Ni8Al2O11 (P-3m1); r2SCAN+U; formation energy per atom -1.70 eV/atom